DFT results

Crystal	Space group	Case	Functional	z component of the instantaneous local moment in frontier-band DMFT [μ_B]
CuLiO₂	Fd3̄m, no. 227	bands: r2scan, kelvin: 600	r²SCAN+DMFT on the frontier bands at 600 K	1.99
Mn₂O₄Sr	Ama2, no. 40	bands: r2scan, kelvin: 600	r²SCAN+DMFT on the frontier bands at 600 K	3.98
MgVO3	R-3	bands: r2scan, kelvin: 600	r²SCAN+DMFT on the frontier bands at 600 K	1
AgBiF₇	Imma, no. 74	bands: r2scan, kelvin: 600	r²SCAN+DMFT on the frontier bands at 600 K	0.99